DFT results

| Crystal | Case | Theory | Remark | Result |
|---|---|---|---|---|
| reaction Mo(CH2CHCH2)Cp(CO)2* → MoCp(CO)2* + CH2CHCH2* on Mo(110) precovered with 4.6 H per nm² | periodic surface cell of 1.75 square nanometres | harmonic transition-state theory on rev-vdW-DF2 | this method missed its lab check on clean surfaces' barriers; a bond is so stretched that an adsorbate may be little more than its pieces; an adsorbed state may be short-lived; only an estimate, as no saddle converged; may be too fast, as any rise to the separated fragments isn't counted | 200 °C forward rate constant, log10(k/s⁻¹) 11.1; 300 °C forward rate constant, log10(k/s⁻¹) 11.3; 400 °C forward rate constant, log10(k/s⁻¹) 11.5 |
| elementary step cyclo[CH₂CH₂CH₂CH₂CH₂]* → cyclo[CH₂CH₂CH₂CH₂CH]* + H* on the Ru(0001) surface | - | harmonic transition-state theory on optB88-vdW//rev-vdW-DF2 | the same calculation in rev-vdW-DF2 missed its lab check on barriers | 200 °C forward rate constant, log10(k/s⁻¹) 5.7; 300 °C forward rate constant, log10(k/s⁻¹) 6.9; 400 °C forward rate constant, log10(k/s⁻¹) 7.7; log10 of the backward rate constant in site⁻¹ s⁻¹ at 300 °C and unit coverages 7.0; log10 of the probability of reaction per surface impingement from the gas at 300 °C -3.2 |
| the reaction CHCCHO* → CHCCH* + O* on Cu(111) | - | harmonic transition-state theory on rev-vdW-DF2 | this method missed its lab check on barriers | 200 °C forward rate constant, log10(k/s⁻¹) -4.6; 300 °C forward rate constant, log10(k/s⁻¹) -1.4; 400 °C forward rate constant, log10(k/s⁻¹) 0.8; log10 of the backward rate constant in site⁻¹ s⁻¹ at 300 °C and unit coverages 5.1; log10 of the probability of reaction per surface impingement from the gas at 300 °C -4.5 |
| the reaction Ni(CH2CHCH2)* → Ni(CH2CHCH)* + H* on Ni-terminated δ-Ni2Si(100) (axes b < a < c) | - | harmonic transition-state theory on rev-vdW-DF2 | this method missed its lab check on barriers | 200 °C forward rate constant, log10(k/s⁻¹) 5.9; 300 °C forward rate constant, log10(k/s⁻¹) 7.1; 400 °C forward rate constant, log10(k/s⁻¹) 8.0; log10 of the backward rate constant in site⁻¹ s⁻¹ at 300 °C and unit coverages 10.6 |